Task: estimate the DFT (r2SCAN) result for LiHg2AlSe4 (#82).
Answer: bulk modulus 44 GPa

Task: estimate the DFT (PBEsol) result for Mg2TiCd (P4/mmm).
Answer: elastic modulus C13 54.75 GPa, elastic modulus C33 98.35 GPa, elastic modulus C44 59.89 GPa and Hill-averaged Poisson ratio 0.335

Q: What does EAM (force field) give for Ta5W4Mo (P4/mmm)?
A: The isotropic shear modulus μ (Hill approximation) is 99.68 GPa, the Hill-averaged Young's modulus is 262.3 GPa, the elastic modulus C11 is 343.7 GPa, the elastic modulus C12 is 183.7 GPa, the elastic modulus C13 is 184.0 GPa and the elastic modulus C33 is 344.3 GPa.

Task: estimate the hybrid DFT (HSE06) result for wurtzite ZnTe (P63mc) (+2% uniaxial strain along [11-20]).
Answer: average transverse strain -0.529 %